{"formula": "EtOH adsorbed on fluorinated wurtzite ZnO(10-10), with 11.9 F per nm²", "case": "0.75 intact molecules per nm²", "xc": "r2SCAN+rVV10", "remark": "the surface is metastable, as it has a lower form", "net atoms-in-molecules (Bader) charge on the adsorbate [e]": 0.06, "VL shift upon adsorption [eV]": -0.50}
{"formula": "HfCl4 adsorbed on graphite(0001)", "case": "0.77 intact molecules per nm²", "xc": "r2SCAN+rVV10", "net atoms-in-molecules (Bader) charge on the adsorbate [e]": 0.00, "adsorbate-induced work-function shift, Δφ [eV]": 0.08}
{"formula": "Ru(C2H4) adsorbed on Ru(10-11)", "xc": "rev-vdW-DF2", "net QTAIM charge on the adsorbate [e]": 0.02, "adsorption-induced work function change at a coverage of one adsorbate per 0.93 nm² [eV]": -0.53, "highest unscaled harmonic adsorbate frequency ω_max [cm-1]": 3099}
{"formula": "SiH3SiH2SiH2(ads) on Mo3Si(110) with Si termination", "xc": "rev-vdW-DF2", "remark": "an adsorbate has partly split", "net QTAIM charge on the adsorbate [e]": -0.43, "adsorption-induced work function change at a coverage of one adsorbate per 1.35 nm² [eV]": -0.12, "highest unscaled harmonic adsorbate frequency ω_max [cm-1]": 2145}
{"formula": "trifluoroacetylacetone (enol) adsorbed on bare Ge(100), with buckled dimers (p(2×2))", "case": "coverage 0.78 per nm², intact", "xc": "r2SCAN+rVV10", "net atoms-in-molecules (Bader) charge on the adsorbate [e]": -0.99, "VL shift upon adsorption [eV]": 0.03}
{"formula": "Mo(CH2CHCH2)(CO)_ads on molybdenum (321)", "xc": "rev-vdW-DF2", "net QTAIM charge on the adsorbate [e]": -1.70, "adsorption-induced work function change at a coverage of one adsorbate per 1.11 nm² [eV]": -0.33, "highest unscaled harmonic adsorbate frequency ω_max [cm-1]": 3056}
{"formula": "TaCl5 on hydroxylated anatase TiO2(001) with 4.7 terminal OH per nm²", "case": "0.78 intact molecules per nm²", "xc": "r2SCAN+rVV10", "remark": "the real surface's reconstruction is left out", "net atoms-in-molecules (Bader) charge on the adsorbate [e]": -0.09, "VL shift upon adsorption [eV]": 0.59}
{"formula": "B atom adsorbed on the Ni/Si-terminated (111) surface of NiSi", "xc": "rev-vdW-DF2", "net QTAIM charge on the adsorbate [e]": -0.99, "adsorption-induced work function change at a coverage of one adsorbate per 1.16 nm² [eV]": 0.02, "highest unscaled harmonic adsorbate frequency ω_max [cm-1]": 601}
{"formula": "AsH3 adsorbed on Si(111), with one H on each top Si atom", "case": "coverage 0.87 per nm², intact", "xc": "r2SCAN+rVV10", "net atoms-in-molecules (Bader) charge on the adsorbate [e]": 0.00, "VL shift upon adsorption [eV]": 0.02}
{"formula": "SiH3(NiPr2) adsorbed on the clean Ir(111) surface", "case": "0.98 intact molecules per nm²", "xc": "r2SCAN+rVV10", "remark": "at best metastable, as a reacted form is lower in r2SCAN+rVV10", "net atoms-in-molecules (Bader) charge on the adsorbate [e]": 0.05, "adsorbate-induced work-function shift, Δφ [eV]": -0.50}
{"formula": "B2H6 adsorbate on a clean MgO(100) substrate", "case": "0.71 intact molecules per nm²", "xc": "r2SCAN+rVV10", "remark": "at best metastable, as a reacted form is lower in r2SCAN+rVV10", "net atoms-in-molecules (Bader) charge on the adsorbate [e]": -0.05, "VL shift upon adsorption [eV]": -0.04}
{"formula": "Ni(CH3N(CH3)CH2CHN(CH3)CH3)Cl2 adsorbed on the Al/Ni-terminated NiAl(110) surface", "xc": "rev-vdW-DF2", "remark": "some starts fell apart, so it may be short-lived", "net QTAIM charge on the adsorbate [e]": -2.14, "adsorption-induced work function change at a coverage of one adsorbate per 1.64 nm² [eV]": -0.85, "highest unscaled harmonic adsorbate frequency ω_max [cm-1]": 3048}